Calculated properties

According to r²SCAN, Ni4Rh3Zn (I4/mmm) has a site moments (Ni) of 0.89 μB. At the r2SCAN+rVV10 level, Fr2LiEuCl6 (#225) shows a site moments (Eu) of 6.13 μB and a site moments (Cl) of -0.03 μB.